Calculated properties

Formula  System  Method  Remark  Result
cubic GaP  Ga-site Sb (SbGa), charge 0, atom: Ga with 4 P at 2.36 to 2.39 Å, 4.1 Å from the defect  r2SCAN ΔSCF  such values missed their lab check, which had only other elements; one k-point can split like atoms by about 0.3 eV  core-level Ga 2p binding-energy shift (relative to the perfect crystal) 0.12 eV; initial-state part of the Ga 2p shift (relative to the perfect crystal) 0.12 eV; final-state (screening) part of the Ga 2p shift (relative to the perfect crystal) 0.00 eV
SiO2/GaN(1-100)  Ga atom (bonded to 3 N at 1.85 to 1.88 Å; 2.4 Å from the defect's centre; 3.3 Å into the GaN from the interface) at an N vacancy (charge +3; 4.4 Å into the GaN from the interface) in a stack  HSE06 ΔSCF  atoms' shifts narrowly missed their lab check; one small model of the interface  core-level Ga 2p binding-energy shift (relative to the mean line inside the GaN without the defect) 2.20 eV
amorphous oxide with a metal composition of In:Ga:Zn = 1:2:1  Ga atom (neighbours O at 1.87, 1.90 and 1.92 Å; H at 1.57 Å; nearest metal Zn at 3.00 Å; 1.57 Å from the defect) at an O vacancy holding one H (charge +1; as H on metal; the missing O was bonded to 2 Ga and 1 Zn; nearest metals Ga at 1.6 Å, Zn at 2.6 Å, Ga at 2.7 Å, Ga at 2.9 Å and Ga at 3.1 Å)  r2SCAN ΔSCF  not checked against measurements; a learned potential made the glass; without the cell's charged background, about 0.2 eV higher per unit of positive charge  core-level Ga 2p binding-energy shift (relative to its element's mean in the defect-free film) 0.32 eV
gallium zinc oxide (amorphous, 1 Ga per 2 Zn)  Ga atom (neighbours O at 1.85, 1.87 and 1.88 Å; H at 1.64 Å; nearest metal Zn at 2.96 Å; 1.64 Å from the defect) at an O vacancy holding one H (charge +1; as H on metal; the missing O was bonded to 1 Ga and 3 Zn; nearest metals Ga at 1.8 Å, Zn at 2.0 Å, Zn at 2.3 Å, Zn at 3.1 Å and Ga at 3.4 Å)  r2SCAN ΔSCF  not checked against measurements; a learned potential made the glass; includes a lasting rearrangement of the glass; without the cell's charged background, about 0.2 eV higher per unit of positive charge  core-level Ga 2p binding-energy shift (relative to its element's mean in the defect-free film) 0.58 eV
indium gallium oxide (amorphous, 1 In per 2 Ga)  Ga atom (neighbours O at 1.84, 1.92, 1.96 and 2.21 Å; H at 1.58 Å; nearest metal Ga at 3.14 Å; 1.58 Å from the defect) at an O vacancy holding two H (charge 0; as two H on metals; the missing O was bonded to 2 In and 1 Ga; nearest metals Ga at 1.9 Å, Ga at 2.7 Å, In at 2.9 Å, Ga at 3.2 Å and In at 3.3 Å)  HSE06 ΔSCF on r2SCAN geometries  not checked against measurements; a learned potential made the glass  core-level Ga 2p binding-energy shift (relative to its element's mean in the defect-free film) -0.80 eV
indium gallium oxide (amorphous, 1 In per 1 Ga)  Ga atom (neighbours O at 1.88, 1.91, 1.98 and 1.99 Å; H at 1.69 Å; nearest metal Ga at 2.89 Å; 1.69 Å from the defect) at an O vacancy with one H 4.3 Å away (charge -1; as H on metal; the missing O was bonded to 1 In and 2 Ga; the metals nearest to the vacant site are Ga at 1.6 Å, Ga at 1.7 Å, In at 1.8 Å, Ga at 2.7 Å and Ga at 4.2 Å)  LAK ΔSCF on r2SCAN geometries  not checked against measurements; a learned potential made the glass; metals trap two of the electrons, and in HSE06 such forms are almost never as stable as charge +1; without the cell's charged background, about 0.2 eV higher per unit of positive charge  core-level Ga 2p binding-energy shift (relative to its element's mean in the defect-free film) -0.06 eV
amorphous Ga-Zn oxide (Ga:Zn = 2:1)  Ga atom (with a share of the trapped electrons; neighbours O at 1.87, 1.89 and 1.97 Å; nearest metal Ga at 2.43 Å; 3.09 Å from the defect) at interstitial H (charge -1; as a hydroxyl; nearest metals Ga at 2.5 Å, Ga at 2.5 Å, Ga at 2.6 Å, Ga at 3.0 Å and Ga at 3.1 Å)  HSE06 ΔSCF on r2SCAN geometries  not checked against measurements; a learned potential made the glass; metals trap two of the electrons; includes a lasting rearrangement of the glass; without the cell's charged background, about 0.2 eV higher per unit of positive charge  core-level Ga 2p binding-energy shift (relative to its element's mean in the defect-free film) -0.39 eV
amorphous oxide with a metal composition of In:Ga:Zn = 1:4:1  Ga atom (with a share of the trapped electrons; neighbours O at 1.88, 1.90 and 1.91 Å; nearest metal Ga at 2.44 Å; 2.62 Å from the defect) at an O vacancy holding one H (charge -1; as H on metal; the missing O was bonded to 1 In, 2 Ga and 1 Zn; nearest metals Ga at 1.7 Å, Zn at 2.1 Å, In at 2.3 Å, Ga at 2.6 Å and Ga at 3.4 Å)  r2SCAN ΔSCF  not checked against measurements; a learned potential made the glass; metals trap two of the electrons, and in HSE06 such forms are almost never as stable as charge +1; includes a lasting rearrangement of the glass; without the cell's charged background, about 0.2 eV higher per unit of positive charge  core-level Ga 2p binding-energy shift (relative to its element's mean in the defect-free film) -0.32 eV
amorphous oxide with a metal composition of In:Ga:Zn = 3:2:1  Ga atom (neighbours O at 1.84, 1.84 and 1.85 Å; H at 1.63 Å; nearest metal In at 3.04 Å; 1.63 Å from the defect) at an O vacancy holding one H (charge +1; as H on metal; the missing O was bonded to 1 In, 2 Ga and 1 Zn; nearest metals Ga at 1.9 Å, In at 2.4 Å, Zn at 2.5 Å, Ga at 2.6 Å and Ga at 3.5 Å)  r2SCAN ΔSCF  not checked against measurements; a learned potential made the glass; without the cell's charged background, about 0.2 eV higher per unit of positive charge  core-level Ga 2p binding-energy shift (relative to its element's mean in the defect-free film) 0.35 eV
amorphous InGaZnO4 (cooled at 3 K/ps)  Ga atom (with a share of the trapped electrons; neighbours O at 1.85, 1.93 and 2.03 Å; nearest metal Ga at 2.54 Å; 1.59 Å from the defect) at an O vacancy with one H 2.2 Å away (charge -1; as H on metal; the missing O was bonded to 2 Ga and 1 Zn; the metals nearest to the vacant site are Ga at 1.6 Å, Ga at 1.6 Å, Zn at 2.1 Å, Ga at 3.2 Å and Zn at 3.4 Å)  r2SCAN ΔSCF  not checked against measurements; a learned potential made the glass; metals trap two of the electrons, and in HSE06 such forms are almost never as stable as charge +1; without the cell's charged background, about 0.2 eV higher per unit of positive charge  core-level Ga 2p binding-energy shift (relative to its element's mean in the defect-free film) -0.18 eV
amorphous In-Ga-Zn oxide (In:Ga:Zn = 5:1:6)  Ga atom (with a share of the trapped electrons; neighbours O at 1.86, 1.92 and 2.08 Å; nearest metal Zn at 2.40 Å; 2.67 Å from the defect) at an O vacancy holding one H (charge -1; as H on metal; the missing O was bonded to 3 In and 1 Ga; nearest metals In at 2.2 Å, In at 2.6 Å, Ga at 2.7 Å, In at 2.8 Å and In at 3.3 Å)  r2SCAN ΔSCF  not checked against measurements; a learned potential made the glass; it may ionize in a larger cell; metals trap two of the electrons, and in HSE06 such forms are almost never as stable as charge +1; without the cell's charged background, about 0.2 eV higher per unit of positive charge  core-level Ga 2p binding-energy shift (relative to its element's mean in the defect-free film) -0.76 eV
monoclinic ZrO2  Ga–Sr defect pair (GaZr–SrZr), charge -3, atom: Ga with 6 O at 1.87 to 2.24 Å, part of the defect  PBEsol ΔSCF on r2SCAN geometries  such values missed their lab check, which had only other elements  core-level Ga 2p binding-energy shift (relative to Ga on Zr's site at charge -1) -0.47 eV
monoclinic Ga2O3  Zn–vacancy defect pair (ZnGa–VO), charge +1, on the O site with 3 Ga at 1.84 to 1.94 Å and the Ga site with 4 O at 1.84 to 1.87 Å, atom: Ga with 5 O at 1.89 to 2.02 Å, 2.2 Å from the defect  HSE06 ΔSCF on r2SCAN geometries  such values missed their lab check, which had only other elements  core-level Ga 2p binding-energy shift (relative to the same site in the perfect crystal) 0.94 eV; core-level Ga 2p binding-energy shift (relative to the mean over Ga's sites in the perfect crystal) 0.90 eV
amorphous SiO2 on amorphous InGaZnO4  Ga atom (bonded to 4 O at 1.81 to 1.89 Å; 1.8 Å from the defect's centre; 4.4 Å into the amorphous InGaZnO4 from the interface) at a Ga vacancy with added 3 H (charge 0; 3.0 Å into the amorphous InGaZnO4 from the interface) in a stack  PBEsol ΔSCF on HSE06 geometries  atoms' shifts narrowly missed their lab check; one small model of the interface; includes a wider rearrangement of the stack; an unsure alignment; atoms move off their sites  core-level Ga 2p binding-energy shift (relative to the mean line inside the amorphous InGaZnO4 without the defect) 0.39 eV; initial-state part of the Ga 2p shift (relative to the mean line inside the amorphous InGaZnO4 without the defect) 0.32 eV; final-state (screening) part of the Ga 2p shift (relative to the mean line inside the amorphous InGaZnO4 without the defect) 0.07 eV
indium gallium oxide (amorphous, 3 In per 1 Ga)  Ga atom (neighbours O at 1.86, 1.93, 1.94, 1.97 and 2.01 Å; nearest metal Ga at 3.13 Å), pristine structure from quench run 5  HSE06 ΔSCF on r2SCAN geometries  not checked against measurements; a learned potential made the glass  core-level Ga 2p binding-energy shift (relative to its element's mean in the defect-free film) -0.36 eV
amorphous oxide with a metal composition of In:Ga:Zn = 10:1:1  Ga atom (neighbours O at 1.85, 1.85, 2.03 and 2.13 Å; H at 1.64 Å; nearest metal In at 3.03 Å; 1.64 Å from the defect) at an O vacancy holding one H (charge +1; as H on metal; the missing O was bonded to 3 In and 1 Ga; nearest metals Ga at 1.8 Å, In at 2.2 Å, In at 2.5 Å, In at 2.8 Å and In at 3.6 Å)  r2SCAN ΔSCF  not checked against measurements; a learned potential made the glass; the structure isn't a minimum in HSE06; without the cell's charged background, about 0.2 eV higher per unit of positive charge  core-level Ga 2p binding-energy shift (relative to its element's mean in the defect-free film) 0.10 eV
amorphous In-Ga-Zn oxide (In:Ga:Zn = 2:3:1)  Ga atom (neighbours O at 1.76, 1.76 and 1.79 Å; nearest metal Zn at 2.90 Å; 2.37 Å from the defect) at an O vacancy (charge +2; the missing O was bonded to 2 In and 2 Ga; nearest metals Ga at 2.4 Å, In at 2.5 Å, Ga at 2.6 Å, In at 2.9 Å and In at 3.6 Å)  LAK ΔSCF on r2SCAN geometries  not checked against measurements; a learned potential made the glass; without the cell's charged background, about 0.2 eV higher per unit of positive charge  core-level Ga 2p binding-energy shift (relative to its element's mean in the defect-free film) 0.66 eV
indium gallium oxide (amorphous, 2 In per 1 Ga)  Ga atom (with a share of the trapped electrons; neighbours O at 1.84, 1.86 and 1.94 Å; nearest metal In at 2.58 Å; 1.94 Å from the defect) at an O vacancy holding one H (charge -1; as H on metal; the missing O was bonded to 2 In and 2 Ga; nearest metals In at 1.9 Å, Ga at 1.9 Å, Ga at 2.1 Å, In at 2.6 Å and Ga at 3.5 Å)  LAK ΔSCF on r2SCAN geometries  not checked against measurements; a learned potential made the glass; metals trap two of the electrons, and in HSE06 such forms are almost never as stable as charge +1; without the cell's charged background, about 0.2 eV higher per unit of positive charge  core-level Ga 2p binding-energy shift (relative to its element's mean in the defect-free film) -0.39 eV
indium gallium oxide (amorphous, 1 In per 5 Ga)  Ga atom (neighbours O at 1.86, 1.91, 1.93 and 1.98 Å; H at 1.80 Å; nearest metal Ga at 2.74 Å; 1.8 Å from the defect) at an O vacancy holding two H (charge +2; as one H on metal and a hydroxyl; the missing O was bonded to 1 In and 2 Ga; nearest metals Ga at 1.8 Å, Ga at 1.9 Å, In at 2.3 Å, Ga at 3.1 Å and Ga at 3.3 Å)  r2SCAN ΔSCF  not checked against measurements; a learned potential made the glass; without the cell's charged background, about 0.2 eV higher per unit of positive charge  core-level Ga 2p binding-energy shift (relative to its element's mean in the defect-free film) 0.34 eV
Al0.25Ga0.75N/GaN(0001) with the Al0.25Ga0.75N coherently strained to the substrate  Ga atom (bonded to 3 N at 1.93 to 1.94 Å; 2.0 Å from the defect's centre; 6.2 Å into the GaN from the interface at the Ga face (0001) of GaN) at an N vacancy (charge +1; 6.2 Å into the GaN from the interface at the N face (000-1) of GaN) in a stack  HSE06 ΔSCF  atoms' shifts narrowly missed their lab check; one small model of the interface; the alloy is an ordered stand-in  core-level Ga 2p binding-energy shift (relative to the same atom without the defect) 0.61 eV
amorphous In-Ga-Zn oxide (In:Ga:Zn = 2:1:2)  Ga atom (with a share of the trapped electrons; neighbours O at 1.86, 1.86 and 1.88 Å; nearest metal Ga at 2.39 Å; 2.31 Å from the defect) at interstitial H (charge -1; as a hydroxyl; nearest metals Ga at 2.3 Å, Ga at 2.5 Å, Ga at 2.6 Å, Zn at 2.6 Å and In at 2.6 Å)  HSE06 ΔSCF on r2SCAN geometries  not checked against measurements; a learned potential made the glass; metals trap two of the electrons, and in HSE06 such forms are almost never as stable as charge +1; includes a lasting rearrangement of the glass; without the cell's charged background, about 0.2 eV higher per unit of positive charge  core-level Ga 2p binding-energy shift (relative to its element's mean in the defect-free film) -0.40 eV